{"formula": "Sr6Ga5N", "sg": "R-3c", "case": "Fe substituting for Ga (3-fold site), 1 in 10", "xc": "r2SCAN", "substitution energy [eV]": 1.99}
{"formula": "Hf₄SSe₃Te₄", "sg": "Pm, monoclinic", "case": "Lu substituting for Hf (site 3 of 4), substitution level 1/8", "xc": "r2SCAN+D3(BJ)", "substitution energy [eV]": -0.51}